Computed values

We ran DFT (PBEsol) on Mn2As (P4/nmm) and found that its smallest principal value of the phonon-limited resistivity tensor at 300 K is 130.24 micro-ohm cm, its magnitude of the mean spin polarization P of the phonon-limited conductivity is 0.00 % and its highest spin polarisation of the phonon-limited conductivity along any direction is 0.00 %.

We ran r2SCAN meta-GGA on YCu4P3 (P4/nmm, no. 129) and found that its E_form is -0.51 eV atom⁻¹.

When Tl2GeO3 (Cmc21, no. 36) is calculated with r2SCAN meta-GGA, the modulus of rigidity (G) is 14 GPa and the elastic modulus (E) is 33 GPa.

We ran r2SCAN+rVV10 on Hf2Pt3 (Cmcm, no. 63) and found that its magnetic moment is 0.00 Bohr magnetons per atom.